Si(100)-(2×1) passivated with one H per dimer atom (two per dimer), etch step (*Si)2(*SiH)SiF + HF(g) → (*Si)2SiF2 + *SiH2 (HF breaking the Si-Si dimer bond), 1.18 nm² cell by transition-state theory on r²SCAN+rVV10 (remark: this method missed its lab check on barriers) -> log10 of the rate per vacant site in s⁻¹ for barrier crossing from the gas phase, 1 Torr and 25 °C -14.4, log10 of the rate per vacant site in s⁻¹ for barrier crossing from the gas phase, 1 Torr and 250 °C -6.8, log10 of the rate per vacant site in s⁻¹ for barrier crossing from the gas phase, 1 Torr and 600 °C -2.7, common logarithm of the elementary-step rate constant in s⁻¹ at 25 °C, referenced to the adsorbed state -10.8, common logarithm of the elementary-step rate constant in s⁻¹ at 250 °C, referenced to the adsorbed state -0.8, common logarithm of the elementary-step rate constant in s⁻¹ at 600 °C, referenced to the adsorbed state 4.5
unmodified (001) face of monoclinic-phase HfO2, etch step CHF3(g) → CHF2 (on 1 Hf and 1 O) + F (on 2 Hf) (CHF3 breaking its C-F bond), 1.06 nm² cell by transition-state theory on HSE06-D3(BJ)//r²SCAN+rVV10 (remark: not checked against measurements; the surface is metastable, as it has a lower form) -> log10 of the rate per vacant site in s⁻¹ for barrier crossing from the gas phase, 1 Torr and 25 °C -1.8, log10 of the rate per vacant site in s⁻¹ for barrier crossing from the gas phase, 1 Torr and 250 °C -0.2, log10 of the rate per vacant site in s⁻¹ for barrier crossing from the gas phase, 1 Torr and 600 °C 0.9, common logarithm of the elementary-step rate constant in s⁻¹ at 25 °C, referenced to the adsorbed state 1.5, common logarithm of the elementary-step rate constant in s⁻¹ at 250 °C, referenced to the adsorbed state 6.3, common logarithm of the elementary-step rate constant in s⁻¹ at 600 °C, referenced to the adsorbed state 9.0
β-Si3N4(0001) with mixed NH2 (6.0 per nm²) and NH (6.0 per nm²) termination, reaction N-SiCl3* + N2H4 → N-SiCl2(NHNH2)* + HCl (co-reactant's ligand exchange; following N-H* + SiCl4 → N-SiCl3* + HCl; the grafted Si is bonded to one NH of the surface), 1.50 nm² cell by transition-state theory on ωB97M-V//r²SCAN+rVV10 (remark: r2SCAN+rVV10 missed its lab check on barriers; the products lie above the transition state) -> log₁₀ of the rate of crossing the barrier from the gas, per free site, in s⁻¹, at p = 1 Torr and T = 100 °C -1.8, log₁₀ of the rate of crossing the barrier from the gas, per free site, in s⁻¹, at p = 1 Torr and T = 200 °C -1.2, log₁₀ of the rate of crossing the barrier from the gas, per free site, in s⁻¹, at p = 1 Torr and T = 300 °C -0.9, log₁₀ of the rate of crossing the barrier from the gas, per free site, in s⁻¹, at p = 1 Torr and T = 400 °C -0.6, log k (base 10, s⁻¹) referenced to the adsorbed state, T = 100 °C 4.3, log k (base 10, s⁻¹) referenced to the adsorbed state, T = 200 °C 6.2
silanol-terminated SiO2(101) in the α-cristobalite structure, α_OH = 4.9 OH/nm² (single silanols only), reaction O-MoCl4* + MeOH → O-MoCl3(OMe)* + HCl (co-reactant's ligand exchange; following O-H* + MoCl5 → O-MoCl4* + HCl; the grafted Mo is bonded to one O of the surface), 1.63 nm² cell by transition-state theory on rev-vdW-DF2//r²SCAN+rVV10 (remark: r2SCAN+rVV10 missed its lab check on barriers; the products lie above the transition state; the saddle may be that of another motion) -> log₁₀ of the rate of crossing the barrier from the gas, per free site, in s⁻¹, at p = 1 Torr and T = 200 °C 4.3, log₁₀ of the rate of crossing the barrier from the gas, per free site, in s⁻¹, at p = 1 Torr and T = 300 °C 3.6, log₁₀ of the rate of crossing the barrier from the gas, per free site, in s⁻¹, at p = 1 Torr and T = 400 °C 3.1, log k (base 10, s⁻¹) referenced to the adsorbed state, T = 100 °C 4.8, log k (base 10, s⁻¹) referenced to the adsorbed state, T = 200 °C 6.4, log k (base 10, s⁻¹) referenced to the adsorbed state, T = 300 °C 7.4
hydrogen-covered Si(001)-(2×1) surface, apart from the reaction site, with one carbon atom directly underneath that site, reaction Si2H6(g) → SiH3* + SiH3* (dissociative adsorption) at the two atoms of one dimer (bare Si and bare Si), 2.36 nm² cell by transition-state theory on HSE06-D3(BJ)//r²SCAN+rVV10 (remark: r2SCAN+rVV10 missed its lab check on barriers; a lower path may exist) -> log₁₀ of the rate of crossing the barrier from the gas, per free site, in s⁻¹, at p = 1 Torr and T = 400 °C 2.8, log₁₀ of the rate of crossing the barrier from the gas, per free site, in s⁻¹, at p = 1 Torr and T = 600 °C 2.7, log₁₀ of the rate of crossing the barrier from the gas, per free site, in s⁻¹, at p = 1 Torr and T = 800 °C 2.6, log₁₀ of the rate of crossing the barrier from the gas, per free site, in s⁻¹, at p = 1 Torr and T = 1000 °C 2.7, log k (base 10, s⁻¹) referenced to the adsorbed state, T = 400 °C 8.7, log k (base 10, s⁻¹) referenced to the adsorbed state, T = 600 °C 9.6
hydroxylated β-Ga2O3(010), with 5.8 terminal OH and 5.8 bridging OH per nm², reaction (O)2GaEt* + H2O → (O)2Ga(OH)* + C2H6 (co-reactant's ligand exchange; following O-H* + GaEt3 → O-GaEt2* + C2H6 and then O-H* + O-GaEt2* → (O)2GaEt* + C2H6; the grafted Ga is bonded to two O and two OH of the surface), 1.37 nm² cell by transition-state theory on r²SCAN+rVV10 (remark: this method missed its lab check on barriers; a higher saddle may lie on the way; the barrier may be largely the molecule's release from another site) -> log₁₀ of the rate of crossing the barrier from the gas, per free site, in s⁻¹, at p = 1 Torr and T = 300 °C 0.2, log₁₀ of the rate of crossing the barrier from the gas, per free site, in s⁻¹, at p = 1 Torr and T = 400 °C 0.4, log k (base 10, s⁻¹) referenced to the adsorbed state, T = 100 °C -4.3, log k (base 10, s⁻¹) referenced to the adsorbed state, T = 200 °C -0.7, log k (base 10, s⁻¹) referenced to the adsorbed state, T = 300 °C 1.6, log k (base 10, s⁻¹) referenced to the adsorbed state, T = 400 °C 3.3
hydrogen-passivated silicon (110) surface outside the reaction site, reaction SiH2Cl2(g) → SiHCl2* + H* (dissociative adsorption; SiHCl2 goes to the Ge atom and H to the Si atom) at two bonded surface atoms (bare Si and bare Ge), 1.25 nm² cell by transition-state theory on rev-vdW-DF2//r²SCAN+rVV10 (remark: r2SCAN+rVV10 missed its lab check on barriers) -> log₁₀ of the rate of crossing the barrier from the gas, per free site, in s⁻¹, at p = 1 Torr and T = 400 °C -0.1, log₁₀ of the rate of crossing the barrier from the gas, per free site, in s⁻¹, at p = 1 Torr and T = 600 °C 0.2, log₁₀ of the rate of crossing the barrier from the gas, per free site, in s⁻¹, at p = 1 Torr and T = 800 °C 0.4, log₁₀ of the rate of crossing the barrier from the gas, per free site, in s⁻¹, at p = 1 Torr and T = 1000 °C 0.6, log k (base 10, s⁻¹) referenced to the adsorbed state, T = 400 °C 8.4, log k (base 10, s⁻¹) referenced to the adsorbed state, T = 600 °C 9.1
Cl-terminated Ge(110), reaction SiH2Cl2(g) + Cl* → H* + SiHCl3(g) (exchange with a surface group; the two bonds swap partners) at a surface Ge atom, 1.36 nm² cell by transition-state theory on HSE06-D3(BJ)//r²SCAN+rVV10 (remark: not checked against measurements; includes the strain of a crowded layer) -> log₁₀ of the rate of crossing the barrier from the gas, per free site, in s⁻¹, at p = 1 Torr and T = 300 °C -14.4, log₁₀ of the rate of crossing the barrier from the gas, per free site, in s⁻¹, at p = 1 Torr and T = 400 °C -12.1, log₁₀ of the rate of crossing the barrier from the gas, per free site, in s⁻¹, at p = 1 Torr and T = 500 °C -10.4, log k (base 10, s⁻¹) referenced to the adsorbed state, T = 300 °C -6.3, log k (base 10, s⁻¹) referenced to the adsorbed state, T = 400 °C -3.7, log k (base 10, s⁻¹) referenced to the adsorbed state, T = 500 °C -1.8
otherwise clean GaP(001)-2×4 with mixed dimers, reaction H2(g) + CH3* → H* + CH4(g) (exchange with a surface group; the molecule's H atom bonds to the surface group's C atom, and the rest of the molecule stays on the surface) at a surface Ga atom, a neighbouring P bears H, 2.36 nm² cell by transition-state theory on RPBE//r²SCAN+rVV10 (remark: not checked against measurements) -> log₁₀ of the rate of crossing the barrier from the gas, per free site, in s⁻¹, at p = 1 Torr and T = 400 °C -10.6, log₁₀ of the rate of crossing the barrier from the gas, per free site, in s⁻¹, at p = 1 Torr and T = 550 °C -8.0, log₁₀ of the rate of crossing the barrier from the gas, per free site, in s⁻¹, at p = 1 Torr and T = 700 °C -6.1
bare silicon (001) wafer surface, 2×1 reconstructed, reaction Si2H6(g) → Si2H5* + H* (dissociative adsorption; Si2H5 goes to the P atom and H to the Si atom) at the two atoms of one dimer (bare Si and bare P), 2.36 nm² cell by transition-state theory on RPBE//r²SCAN+rVV10 (remark: r2SCAN+rVV10 missed its lab check on barriers) -> log₁₀ of the rate of crossing the barrier from the gas, per free site, in s⁻¹, at p = 1 Torr and T = 400 °C -3.1, log₁₀ of the rate of crossing the barrier from the gas, per free site, in s⁻¹, at p = 1 Torr and T = 600 °C -2.0, log₁₀ of the rate of crossing the barrier from the gas, per free site, in s⁻¹, at p = 1 Torr and T = 800 °C -1.2, log₁₀ of the rate of crossing the barrier from the gas, per free site, in s⁻¹, at p = 1 Torr and T = 1000 °C -0.7